Calculated properties

amorphous In-Ga-Zn-O (In:Ga:Zn = 2:3:1), O atom (of a hydroxyl; neighbours Ga at 2.00 Å (which has 4 O), In at 2.28 Å (5 O), Zn at 2.37 Å (5 O); H at 0.974 Å; 0.97 Å from the defect) at interstitial H (charge +1; as a hydroxyl; nearest metals Ga at 2.4 Å, Zn at 2.8 Å, In at 2.8 Å, In at 3.4 Å and In at 3.5 Å), 1 eV smearing, energy calibration from the experimental ZnO peak position / LAK with a full core hole on r²SCAN geometries (remark: such values missed their lab check; a learned potential made the glass) / leading-edge position of the O K-edge XAS at σ_abs = 0.25 Mb: 533.59 eV / intensity-weighted mean energy of the O K-edge absorption (528–548 eV): 538.99 eV / oxygen K-shell absorption peak energy E_p (only peak): 535.7 eV
amorphous In-Ga-Zn-O (In:Ga:Zn = 2:1:1), Ga atom (bonded to 4 O; to 5 O without the defect; 2.17 Å from the defect) at an O vacancy (charge 0; the missing O was bonded to 2 In, 1 Ga and 1 Zn; nearest metals Ga at 2.2 Å, Zn at 2.2 Å, In at 2.3 Å, In at 2.6 Å and In at 3.0 Å) / r2SCAN (remark: not checked against measurements; a learned potential made the glass; includes a lasting rearrangement of the glass; with the core hole its sign may differ) / initial-state Ga 1s binding energy relative to the average for gallium in the defect-free film: 0.38 eV / Ga 1s binding energy shift without final-state effects, relative to the same atom in the absence of the defect: 0.35 eV
interstitial S in the subsurface of Si-terminated NbSi₂(101̄2), 1.0 × 10¹⁴ S atoms/cm², most stable position in the 2.15–4.3 Å depth range / rev-vdW-DF2 (remark: this method missed its lab check on pure metals; metastable, as a structure with a displaced host atom lies over 1 eV lower) / ΔE_abs of S vs. gas-phase H₂S − H₂ (negative = exothermic): 3.71 eV / E_rel with respect to S_ads: 5.93 eV
c-In₂O₃, N–Zn defect pair (N_O–Zn_In), charge +3, C1 symmetry, local vibrational mode: the 3rd highest of 3 / RPBE at r²SCAN's lattice (remark: its lab check passed, but had no case like this) / harmonic wavenumber: 645 1/cm
Au (Fm3̄m, #225), substitutional W dopant / RPBE on r²SCAN geometries / W site moment, m(W): 0.99 Bohr magnetons
cleavage of SiHI₂* into SiHI* and I* on CsCl-structured RuSi(110) with Ru/Si termination and 14.4 preadsorbed Si per nm², periodic surface cell of 0.97 square nanometres / harmonic transition-state theory on RPBE//rev-vdW-DF2 (remark: the surface itself rearranges) / log10 of the site-normalized backward rate constant in s⁻¹ at unit coverages, 300 °C: 7.7
•N≡Ga3 dangling bond with an added F, near the interface of Si₃N₄ on polar-face Al₀.₂₅Ga₀.₇₅N, 1.0 Å from the Si₃N₄/N-face Al₀.₂₅Ga₀.₇₅N(0001̄) interface (interface 2), on the Al₀.₂₅Ga₀.₇₅N side / HISS (remark: one site in one model; the site was built around H, so may be tight; a lower structure may be missing; a nearby site is lower; a lower state of another sort isn't counted; not checked against measurements) / energy released on binding a free F atom, with the defect in charge state 0 both before and after: 1.97 eV / energy cost of removing the bound F as a free atom with the Fermi energy at the valence band edge E_v of Al₀.₂₅Ga₀.₇₅N: 1.97 eV
low quartz (SiO₂), N–Li defect pair (N_O–Liᵢ), charge state +1, total spin 1/2, approximate point group C1 / PBEsol on HSE06 geometries / net spin magnetization summed over all Li sites: 0.00 electrons / net spin magnetization summed over all N sites: 0.79 electrons / net spin magnetization summed over all O sites: 0.20 electrons / net spin magnetization summed over all Si sites: 0.01 electrons